DFT results

Ce3InC (Pm-3m) by r2SCAN meta-GGA → λ at the reflectance dip 440 nm, dip reflectance 41 %
PdC₁₀N₂H₈Br₂Cl₂ (P-1) by r²SCAN+rVV10 → electric field gradient V_zz at N -3.88 ×10²¹ V/m², quadrupole asymmetry parameter for nitrogen 0.14, N NQCC (absolute value) 1.92 MHz, highest pure quadrupole resonance frequency of nitrogen 1.50 MHz, electric field gradient V_zz at Br 76.0 ×10²¹ V/m², quadrupole asymmetry parameter for bromine 0.10